Simulation summary

| compound | symmetry | functional | result |
|---|---|---|---|
| MnFeCo2Ga4 | C2/m | r²SCAN | mean atoms-in-molecules (AIM) charge on Mn 0.43 e; mean atoms-in-molecules (AIM) charge on Fe 0.18 e; mean atoms-in-molecules (AIM) charge on Co -0.22 e; mean atoms-in-molecules (AIM) charge on Ga -0.04 e |
| YScSb2 | R-3m | r2SCAN+rVV10 | 4d orbital population per Y atom (occupied states) 2.0; 3d orbital population per Sc atom (occupied states) 1.8; band center ε_3d − EF of occupied Sc states -2.12 eV; 5s orbital population per Sb atom (occupied states) 1.6; band center ε_5s − EF of occupied Sb states -9.23 eV; 5p orbital population per Sb atom (occupied states) 4.0 |
| orthorhombic MnFeP | - | r²SCAN | relative change in magnetic moment per unit volumetric strain, (dM/M)/(dV/V) 0.22; modulus of hydrostatic compression 181 GPa |
| Na2Ag2CaBr6 | C2/m | r2SCAN+rVV10 | DOS effective mass md* of the conduction band 0.32 mₑ; effective conduction band density of states (300 K) 4.5e+18 cm⁻³; splitting between the lowest and second-lowest conduction bands 1.85 eV; hole eff. mass 2.8 mₑ; hole DOS mass mdh 5.9 mₑ; effective density of states in the valence band at room temperature 3.6e+20 cm⁻³ |